{"formula": "InGaZnO4 with an amorphous structure", "case": "O atom (neighbours Zn at 1.89 Å (which has 4 O), Zn at 2.03 Å (4 O), Zn at 2.04 Å (3 O), In at 2.45 Å (6 O); 2.59 Å from the defect) at an O vacancy (charge 0; the missing O was bonded to 1 In and 3 Zn; nearest metals Zn at 1.6 Å, Zn at 1.8 Å, In at 1.9 Å, Zn at 2.5 Å and Ga at 3.3 Å)", "xc": "LAK ΔSCF on r2SCAN geometries", "remark": "not checked against measurements; a learned potential made the glass", "core-electron binding energy shift ΔCEBE of O 1s from the O mean in the defect-free film [eV]": -0.52}